DFT results

Task: estimate the r2SCAN+rVV10 result for CaN2Br2 (C2/m, monoclinic).
Answer: formation energy -1.4 eV/atom

Q: What does r2SCAN meta-GGA give for Ti4Cr2C3P3 (C2/c)?
A: The formation energy is -0.8 eV/atom.

Task: estimate the r2SCAN+U result for CaFeP2O7 (P21/c).
Answer: formation energy -2.6 eV/atom

Q: What does r2SCAN meta-GGA give for intermetallic Sr2Cu3AgGa4 (P-4m2, tetragonal)?
A: The formation energy is -0.3 eV/atom.

Task: estimate the r2SCAN+rVV10 result for francium copper vanadium telluride (Fr2Cu2VTe4) (C222, orthorhombic).
Answer: formation energy -0.7 eV/atom

Q: What does r2SCAN meta-GGA give for bismuth neptunium nitride (BiNpN) (P4/nmm, tetragonal)?
A: The formation energy is -1.1 eV/atom.

Q: What does r2SCAN meta-GGA give for Chevrel-phase NdMo6Se8?
A: The formation energy is -0.9 eV/atom.

Q: What does r2SCAN meta-GGA give for rubidium lead plutonium oxide (RbPb2PuO6) (R3, rhombohedral)?
A: The formation energy is -1.8 eV/atom.

Task: estimate the r2SCAN meta-GGA result for intermetallic BaSr2Au9 (R-3m, rhombohedral).
Answer: formation energy -0.6 eV/atom

Q: What does r2SCAN+rVV10 give for Y4SbAsSe2 (P2/m, monoclinic)?
A: The formation energy is -1.9 eV/atom.

Q: What does r2SCAN meta-GGA give for barium gold arsenide (BaAu3As) (I4mm, tetragonal)?
A: The formation energy is -0.6 eV/atom.

Q: What does r2SCAN meta-GGA give for Tl2CuAsO4 (P2_1, monoclinic)?
A: The formation energy is -1.1 eV/atom.